Task: estimate the r2SCAN+rVV10 result for Bi_6 on β-Si$_3$N$_4$(10-10) (4.5 NH$_2$ nm⁻² and 4.5 NH nm⁻²) (lowest-energy non-flat-lying structure).
Answer: shortest Bi-Bi distance within the cluster 3.00 Å, shortest distance to a surface H atom 3.04 Å, net Bader charge on the cluster 0.08 e, net Hirshfeld spin moment on the cluster 0.0 μB and adhesion energy against the free cluster frozen in this shape (positive if bound) 1.04 eV

Task: estimate the GGA-PBEsol result for a 5-atom Bi cluster on bare β-Mo2N(001) (lowest flat-lying form).
Answer: shortest Bi-Bi distance within the cluster 3.16 Å, shortest distance to a surface N atom 2.68 Å, net Bader charge on the cluster -0.53 e, net Hirshfeld spin moment on the cluster 0.0 μB and adhesion energy against the free cluster frozen in this shape (positive if bound) 15.33 eV

Q: What does r2SCAN+rVV10 give for an adsorbed bismuth cluster of 4 atoms on clean InP(110) (minimum-energy surface-parallel geometry)?
A: The shortest Bi-Bi distance within the cluster is 3.05 Å, the shortest distance to a surface P atom is 2.63 Å, the net Bader charge on the cluster is 0.41 e, the net Hirshfeld spin moment on the cluster is 0.0 μB and the adhesion energy against the free cluster frozen in this shape (positive if bound) is 5.55 eV.